DFT results

F on O's site in amorphous In-Ga-Zn oxide (In:Ga:Zn = 3:2:1), at an O site originally bonded to Ga at 1.85 Å, Ga at 1.88 Å, In at 2.20 Å by DFT-HSE06 (remark: a learned potential made the glass; not checked against measurements; one site in one model) → ΔE$_{rxn}$ of O vacancy filling (½F$_2$ reference, charge 0 → +1, E$_F$ = E$_C$, negative when favored) -4.74 eV, ΔE$_{rxn}$ of O vacancy filling (½F$_2$ reference, charge +2 → +1, E$_F$ = E$_C$, negative when favored) -3.99 eV
Cl-doped amorphous In-Ga-O (one Cl_O, In:Ga = 3:1), at an O site with original bond lengths of 1.81 and 1.99 Å (Ga–O) and 2.10 Å (In–O) by DFT-r2SCAN (remark: a learned potential made the glass; not checked against measurements; one site in one model) → ΔE$_{rxn}$ of O vacancy filling (½Cl$_2$ reference, charge 0 → +1, E$_F$ = E$_C$, negative when favored) -1.51 eV, ΔE$_{rxn}$ of O vacancy filling (½Cl$_2$ reference, charge +2 → +1, E$_F$ = E$_C$, negative when favored) -0.84 eV
N on O's site in amorphous In-Zn oxide (In:Zn = 5:1), at an O site originally bonded to Zn at 1.86 Å, Zn at 1.98 Å, In at 2.04 Å by DFT-HSE06 (remark: a learned potential made the glass; not checked against measurements, and a related check on crystals missed; one site in one model) → ΔE$_{rxn}$ of O vacancy filling (½N$_2$ reference, charge 0 → -1, E$_F$ = E$_C$, negative when favored) 2.74 eV, ΔE$_{rxn}$ of O vacancy filling (½N$_2$ reference, charge +2 → -1, E$_F$ = E$_C$, negative when favored) 2.12 eV
substitutional fluorine impurity (F_O) in amorphous In-Ga-Zn-O of composition In:Ga:Zn = 1:2:1, averaged over sites by DFT-HSE06 (remark: a learned potential made the glass; not checked against measurements; the sites that gave a value needn't be typical) → ΔE$_{rxn}$ of O vacancy filling (½F$_2$ reference, charge 0 → +1, E$_F$ = E$_C$, negative when favored) -4.31 eV, ΔE$_{rxn}$ of O vacancy filling (½F$_2$ reference, charge +2 → +1, E$_F$ = E$_C$, negative when favored) -4.65 eV
N-doped amorphous In-Ga-O (one N_O, In:Ga = 1:5), at an O site with original Ga–O bond lengths of 1.84, 1.84 and 1.92 Å by HISS (remark: a learned potential made the glass; not checked against measurements, and a related check on crystals missed; one site in one model) → ΔE$_{rxn}$ of O vacancy filling (½N$_2$ reference, charge 0 → -1, E$_F$ = E$_C$, negative when favored) -1.84 eV, ΔE$_{rxn}$ of O vacancy filling (½N$_2$ reference, charge +2 → -1, E$_F$ = E$_C$, negative when favored) -4.55 eV
substitutional chlorine impurity (Cl_O) in amorphous In-Ga-Zn-O of composition In:Ga:Zn = 2:1:1, on a fourfold-coordinated O site with In neighbors at 2.10, 2.17, 2.19 and 2.38 Å in the defect-free host by HISS (remark: a learned potential made the glass; not checked against measurements; one site in one model) → ΔE$_{rxn}$ of O vacancy filling (½Cl$_2$ reference, charge 0 → +1, E$_F$ = E$_C$, negative when favored) -1.71 eV, ΔE$_{rxn}$ of O vacancy filling (½Cl$_2$ reference, charge +2 → +1, E$_F$ = E$_C$, negative when favored) -3.33 eV
substitutional nitrogen impurity (N_O) in amorphous In-Ga-Zn-O of composition In:Ga:Zn = 4:2:3, oxygen position formerly bound to one gallium (1.85 Å) and two indium atoms (2.09, 2.14 Å) by DD-PBE0 (remark: a learned potential made the glass; not checked against measurements, and a related check on crystals missed; one site in one model; includes a lasting rearrangement of the glass) → ΔE$_{rxn}$ of O vacancy filling (½N$_2$ reference, charge 0 → -1, E$_F$ = E$_C$, negative when favored) 0.32 eV, ΔE$_{rxn}$ of O vacancy filling (½N$_2$ reference, charge +2 → -1, E$_F$ = E$_C$, negative when favored) -0.31 eV
Cl on O's site in amorphous In-Ga-Zn oxide (In:Ga:Zn = 2:3:1), at an O site originally bonded to Ga at 1.86 Å, Zn at 2.05 Å, In at 2.10 Å, In at 2.30 Å by HISS (remark: a learned potential made the glass; not checked against measurements; one site in one model) → ΔE$_{rxn}$ of O vacancy filling (½Cl$_2$ reference, charge 0 → +1, E$_F$ = E$_C$, negative when favored) -0.90 eV, ΔE$_{rxn}$ of O vacancy filling (½Cl$_2$ reference, charge +2 → +1, E$_F$ = E$_C$, negative when favored) -0.82 eV
Cl on O's site in amorphous Ga-Zn oxide (Ga:Zn = 5:1), at an O site originally bonded to Ga at 1.84 Å, Ga at 1.92 Å, Ga at 1.96 Å by DFT-HSE06 (remark: a learned potential made the glass; not checked against measurements; one site in one model) → ΔE$_{rxn}$ of O vacancy filling (½Cl$_2$ reference, charge 0 → +1, E$_F$ = E$_C$, negative when favored) -1.34 eV, ΔE$_{rxn}$ of O vacancy filling (½Cl$_2$ reference, charge +2 → +1, E$_F$ = E$_C$, negative when favored) -1.63 eV
F_O in a-InGaZnO$_4$, nearest neighbors of the original O atom: Zn (1.97 Å), Ga (2.01 Å), In (2.11 Å), In (2.54 Å) by DD-PBE0 (remark: a learned potential made the glass; not checked against measurements; one site in one model) → ΔE$_{rxn}$ of O vacancy filling (½F$_2$ reference, charge 0 → +1, E$_F$ = E$_C$, negative when favored) -4.18 eV, ΔE$_{rxn}$ of O vacancy filling (½F$_2$ reference, charge +2 → +1, E$_F$ = E$_C$, negative when favored) -5.40 eV
Cl on O's site in amorphous In-Ga-Zn oxide (In:Ga:Zn = 3:1:1), mean over sites by HISS (remark: a learned potential made the glass; not checked against measurements) → ΔE$_{rxn}$ of O vacancy filling (½Cl$_2$ reference, charge 0 → +1, E$_F$ = E$_C$, negative when favored) -1.95 eV, ΔE$_{rxn}$ of O vacancy filling (½Cl$_2$ reference, charge +2 → +1, E$_F$ = E$_C$, negative when favored) -2.17 eV
F on O's site in amorphous In-Ga-Zn oxide (In:Ga:Zn = 2:1:3), at an O site originally bonded to In at 2.05 Å, Zn at 2.16 Å, In at 2.28 Å, In at 2.29 Å by HSE06 (relaxed in HSE06) (remark: a learned potential made the glass; not checked against measurements; one site in one model) → ΔE$_{rxn}$ of O vacancy filling (½F$_2$ reference, charge 0 → +1, E$_F$ = E$_C$, negative when favored) -4.29 eV, ΔE$_{rxn}$ of O vacancy filling (½F$_2$ reference, charge +2 → +1, E$_F$ = E$_C$, negative when favored) -3.73 eV
F-doped amorphous In-Ga-O (one F_O, In:Ga = 1:2), at an O site with original Ga–O bond lengths of 1.86, 1.87 and 2.06 Å by DD-PBE0 (remark: a learned potential made the glass; not checked against measurements; one site in one model) → ΔE$_{rxn}$ of O vacancy filling (½F$_2$ reference, charge 0 → +1, E$_F$ = E$_C$, negative when favored) -4.17 eV, ΔE$_{rxn}$ of O vacancy filling (½F$_2$ reference, charge +2 → +1, E$_F$ = E$_C$, negative when favored) -4.70 eV
F on O's site in amorphous In-Ga-Zn oxide (In:Ga:Zn = 5:1:6), mean over sites by HSE06 (relaxed in HSE06) (remark: a learned potential made the glass; not checked against measurements; the sites that gave a value needn't be typical) → ΔE$_{rxn}$ of O vacancy filling (½F$_2$ reference, charge +2 → +1, E$_F$ = E$_C$, negative when favored) -4.20 eV
F-doped amorphous In-Ga-O (one F_O, In:Ga = 2:1), O site originally coordinated by two Ga at 1.87 and 1.89 Å and two In at 2.41 and 2.47 Å by DD-PBE0 (remark: a learned potential made the glass; not checked against measurements; one site in one model) → ΔE$_{rxn}$ of O vacancy filling (½F$_2$ reference, charge 0 → +1, E$_F$ = E$_C$, negative when favored) -4.07 eV, ΔE$_{rxn}$ of O vacancy filling (½F$_2$ reference, charge +2 → +1, E$_F$ = E$_C$, negative when favored) -4.15 eV
F_O in a-Ga$_2$O$_3$, at an O site with original Ga–O bond lengths of 1.79, 1.86 and 1.98 Å by HSE06 (relaxed in HSE06) (remark: a learned potential made the glass; not checked against measurements; one site in one model) → ΔE$_{rxn}$ of O vacancy filling (½F$_2$ reference, charge 0 → +1, E$_F$ = E$_C$, negative when favored) -3.13 eV, ΔE$_{rxn}$ of O vacancy filling (½F$_2$ reference, charge +2 → +1, E$_F$ = E$_C$, negative when favored) -5.93 eV
substitutional chlorine impurity (Cl_O) in amorphous In-Ga-Zn-O of composition In:Ga:Zn = 5:1:3, first shell of the O site before the defect is introduced: Ga at 1.88 Å, In at 2.16, 2.18 and 2.23 Å by HSE06 (relaxed in HSE06) (remark: a learned potential made the glass; not checked against measurements; one site in one model) → ΔE$_{rxn}$ of O vacancy filling (½Cl$_2$ reference, charge 0 → +1, E$_F$ = E$_C$, negative when favored) -0.63 eV, ΔE$_{rxn}$ of O vacancy filling (½Cl$_2$ reference, charge +2 → +1, E$_F$ = E$_C$, negative when favored) 0.13 eV
N-doped amorphous In-Zn-O (one N_O, In:Zn = 1:3), O site originally coordinated by three Zn (1.93, 1.96, 2.19 Å) and one In (2.17 Å) by HSE06 (relaxed in HSE06) (remark: a learned potential made the glass; not checked against measurements, and a related check on crystals missed; one site in one model) → ΔE$_{rxn}$ of O vacancy filling (½N$_2$ reference, charge 0 → -1, E$_F$ = E$_C$, negative when favored) 0.16 eV, ΔE$_{rxn}$ of O vacancy filling (½N$_2$ reference, charge +2 → -1, E$_F$ = E$_C$, negative when favored) 0.84 eV
N-doped amorphous In-Zn-O (one N_O, In:Zn = 2:1), averaged over sites by HSE06 (relaxed in HSE06) (remark: a learned potential made the glass; not checked against measurements, and a related check on crystals missed; the sites that gave a value needn't be typical) → ΔE$_{rxn}$ of O vacancy filling (½N$_2$ reference, charge 0 → -1, E$_F$ = E$_C$, negative when favored) 1.29 eV
substitutional fluorine impurity (F_O) in amorphous In-Ga-Zn-O of composition In:Ga:Zn = 1:3:6, on a fourfold-coordinated O site with Zn neighbors at 1.93, 1.98, 2.00 and 2.11 Å in the defect-free host by DFT-r2SCAN (remark: a learned potential made the glass; not checked against measurements; one site in one model) → ΔE$_{rxn}$ of O vacancy filling (½F$_2$ reference, charge 0 → +1, E$_F$ = E$_C$, negative when favored) -4.58 eV, ΔE$_{rxn}$ of O vacancy filling (½F$_2$ reference, charge +2 → +1, E$_F$ = E$_C$, negative when favored) -5.19 eV
substitutional nitrogen impurity (N_O) in amorphous In-Ga-Zn-O of composition In:Ga:Zn = 1:1:2, O site with bonds of 1.92 Å to Ga, 1.94 and 2.03 Å to Zn and 2.20 Å to In before substitution by HSE06 (relaxed in HSE06) (remark: a learned potential made the glass; not checked against measurements, and a related check on crystals missed; one site in one model) → ΔE$_{rxn}$ of O vacancy filling (½N$_2$ reference, charge 0 → -1, E$_F$ = E$_C$, negative when favored) 0.00 eV, ΔE$_{rxn}$ of O vacancy filling (½N$_2$ reference, charge +2 → -1, E$_F$ = E$_C$, negative when favored) -0.04 eV
F-doped amorphous In-Zn-O (one F_O, In:Zn = 1:5), at the oxygen position bound to zinc at 2.02, 2.04 and 2.05 Å and to indium at 2.30 Å before defect formation by DFT-HSE06 (remark: a learned potential made the glass; not checked against measurements; one site in one model) → ΔE$_{rxn}$ of O vacancy filling (½F$_2$ reference, charge 0 → +1, E$_F$ = E$_C$, negative when favored) -4.75 eV, ΔE$_{rxn}$ of O vacancy filling (½F$_2$ reference, charge +2 → +1, E$_F$ = E$_C$, negative when favored) -4.57 eV
N on O's site in amorphous In-Zn oxide (In:Zn = 1:2), at an O site originally bonded to Zn at 1.88 Å, In at 2.03 Å, In at 2.05 Å by HSE06 (relaxed in HSE06) (remark: a learned potential made the glass; not checked against measurements, and a related check on crystals missed; one site in one model) → ΔE$_{rxn}$ of O vacancy filling (½N$_2$ reference, charge 0 → -1, E$_F$ = E$_C$, negative when favored) 1.02 eV, ΔE$_{rxn}$ of O vacancy filling (½N$_2$ reference, charge +2 → -1, E$_F$ = E$_C$, negative when favored) -0.12 eV
substitutional chlorine impurity (Cl_O) in amorphous In-Ga-Zn-O of composition In:Ga:Zn = 1:1:4, O site with Ga–O = 1.84 Å, Zn–O = 1.99, 2.25 Å and In–O = 2.18 Å before defect formation by DD-PBE0 (remark: a learned potential made the glass; not checked against measurements; one site in one model) → ΔE$_{rxn}$ of O vacancy filling (½Cl$_2$ reference, charge 0 → +1, E$_F$ = E$_C$, negative when favored) -1.48 eV, ΔE$_{rxn}$ of O vacancy filling (½Cl$_2$ reference, charge +2 → +1, E$_F$ = E$_C$, negative when favored) -2.65 eV
Cl-doped amorphous In-Ga-O (one Cl_O, In:Ga = 1:1), first shell of the O site before the defect is introduced: Ga at 2.02 Å, In at 2.09, 2.17 and 2.33 Å by DFT-r2SCAN (remark: a learned potential made the glass; not checked against measurements; one site in one model) → ΔE$_{rxn}$ of O vacancy filling (½Cl$_2$ reference, charge 0 → +1, E$_F$ = E$_C$, negative when favored) -1.15 eV, ΔE$_{rxn}$ of O vacancy filling (½Cl$_2$ reference, charge +2 → +1, E$_F$ = E$_C$, negative when favored) -2.23 eV
substitutional fluorine impurity (F_O) in amorphous In-Ga-Zn-O of composition In:Ga:Zn = 3:1:2, oxygen position formerly bound to one gallium (1.80 Å) and two indium atoms (2.07, 2.24 Å) by HISS (remark: a learned potential made the glass; not checked against measurements; one site in one model) → ΔE$_{rxn}$ of O vacancy filling (½F$_2$ reference, charge 0 → +1, E$_F$ = E$_C$, negative when favored) -4.58 eV, ΔE$_{rxn}$ of O vacancy filling (½F$_2$ reference, charge +2 → +1, E$_F$ = E$_C$, negative when favored) -4.65 eV
N-doped amorphous In-Zn-O (one N_O, In:Zn = 1:1), at an O site with original bond lengths of 1.87 and 1.95 Å (Zn–O) and 2.03 Å (In–O) by DD-PBE0 (remark: a learned potential made the glass; not checked against measurements, and a related check on crystals missed; one site in one model) → ΔE$_{rxn}$ of O vacancy filling (½N$_2$ reference, charge 0 → -1, E$_F$ = E$_C$, negative when favored) 1.33 eV, ΔE$_{rxn}$ of O vacancy filling (½N$_2$ reference, charge +2 → -1, E$_F$ = E$_C$, negative when favored) 0.55 eV
N_O in a-In$_2$O$_3$, on a fourfold-coordinated O site with In neighbors at 2.06, 2.13, 2.21 and 2.44 Å in the defect-free host by DD-PBE0 (remark: a learned potential made the glass; not checked against measurements, and a related check on crystals missed; one site in one model) → ΔE$_{rxn}$ of O vacancy filling (½N$_2$ reference, charge 0 → -1, E$_F$ = E$_C$, negative when favored) 0.88 eV
substitutional nitrogen impurity (N_O) in amorphous In-Ga-Zn-O of composition In:Ga:Zn = 10:1:1, at an O site with original In–O bond lengths of 2.09, 2.15 and 2.18 Å by DD-PBE0 (remark: a learned potential made the glass; not checked against measurements, and a related check on crystals missed; one site in one model) → ΔE$_{rxn}$ of O vacancy filling (½N$_2$ reference, charge 0 → -1, E$_F$ = E$_C$, negative when favored) 0.62 eV, ΔE$_{rxn}$ of O vacancy filling (½N$_2$ reference, charge +2 → -1, E$_F$ = E$_C$, negative when favored) 0.42 eV
N-doped amorphous Ga-Zn-O (one N_O, Ga:Zn = 1:2), on a fourfold-coordinated O site with Zn neighbors at 1.90, 1.92, 1.95 and 2.04 Å in the defect-free host by DD-PBE0 (remark: a learned potential made the glass; not checked against measurements, and a related check on crystals missed; one site in one model) → ΔE$_{rxn}$ of O vacancy filling (½N$_2$ reference, charge 0 → -1, E$_F$ = E$_C$, negative when favored) -0.14 eV, ΔE$_{rxn}$ of O vacancy filling (½N$_2$ reference, charge +2 → -1, E$_F$ = E$_C$, negative when favored) -1.88 eV